First-principles data

WC predicts that Mg3Zn3S2Se2Te2 (space group C2) has an energy relative to the composition-weighted average of Mg3SSeTe and Zn3SSeTe in their Imm2 forms of -9.692 meV/atom. mBEEF predicts that Mg2ZnSSeTe (space group C2) (remark: doubtful: it includes the strain energy of another functional's geometry) has an energy relative to the composition-weighted average of Mg3SSeTe and Zn3SSeTe in their Imm2 forms of -6.192 meV/atom.